Simulation summary

When hexagonal CoAg (P-6m2) is calculated with RPBE, the V/N is 15.3 Å^3/atom.
When tetragonal Ge2Sn (I4/mmm) is calculated with rev-vdW-DF2, the density of electronic states g(E) within roughly 0.2 eV on either side of the Fermi level is 0.538 states/eV per atom.